At the hybrid DFT (HSE06) level, Ba4MgTa10O30 (space group #44) shows a cell volume per atom of 13 Å^3/atom.
At the DFT (r2SCAN) level, Hg2CdSeS2 (space group #36) shows a net magnetization of 0.0 Bohr magnetons per atom.
According to HSE06 with spin-orbit coupling, KBaNbS4 (space group #62) has a ΔE_g (smallest vertical gap minus band gap, HSE06 with SOC) of 0.00 eV and a spin–orbit lowering of the HSE06 gap E_g of 0.00 eV.
According to DFT (r2SCAN), NiAu3 (space group #123) has a G-modulus of 33 GPa and a Young's modulus (Y) of 93 GPa.
According to the study of a defect (r2SCAN+rVV10, against HSE06's band edges), a H interstitial defect in Bi7RhBr8 (space group #14) has a defect formation energy (DFE) with E_F at the center of the band gap, under defect-favoring growth conditions of 1.22 eV.
According to DFT (r2SCAN), YRhIn2 (space group #63) has a G-modulus of 31 GPa and a Young's modulus (Y) of 85 GPa.
At the the study of a defect (r2SCAN, against HSE06's band edges) level, N on O's site in K2NiF4-type Ca2GeO4 (space group I4/mmm) shows a defect formation energy (DFE) with E_F at the center of the band gap, under defect-favoring growth conditions of 2.29 eV.
At the DFT (r2SCAN) level, Zr5Sn3O (space group #193) shows a ρ_calc of 7.73 g/cm3, an energy relative to competing phases of 13 meV/atom, a cohesion energy of 5.68 eV per atom and a DOS at the Fermi level of 0.56 per eV per atom.